Computed values

| Crystal | Space group | Case | Functional | Result |
|---|---|---|---|---|
| Cs2Au2SnS4(001) surface | Fddd, no. 70 | CsAu termination above 2 S, from the bulk band edges | HSE06 | valence band maximum below the vacuum level 5.58 eV |
| barium hexafluorosilicate | R-3m, no. 166 | F self-interstitial | r²SCAN with HSE06 band edges | ε(0/+1) − Ev 1.13 eV; Ec − ε(0/+1) 9.03 eV; ε(-1/0) − Ev 3.54 eV; Ec − ε(-1/0) 6.62 eV |
| K2ZnSb(SH)S3 | P-1, no. 2 | small hole polaron | r2SCAN | trapping energy 0.25 eV; energy level above the valence band maximum 0.93 eV; energy cost of the lattice distortion 0.68 eV |
| Sc6Se2S3 | C2/m | (001) surface, ending in half a plane of Se over 3 Sc | r2SCAN | surface relaxation Δz of the outer Se atoms (relative to the slab center, outward positive) 0.06 Å |